DFT results

hydroxyl-covered monoclinic HfO2(001) with 7.6 bridged OH groups per nm², band of the O-H stretch of hydrogen-bonded OH bonded to two Hf (the lower in wavenumber of 2 such; one mode per cell) at the reacting site before the step O-H* + O-HfCl3* → (O)2HfCl2* + HCl (earlier: HfCl4 binds at O-H and loses Cl as HCl; one surface proton had also moved), 1.1 nm² surface cell
functional: r2SCAN+rVV10
remark: such values missed their lab check in r2SCAN+rVV10
vibrational frequency in the harmonic approximation: 3154 cm⁻¹
harmonic band position after H → D exchange: 2299 cm⁻¹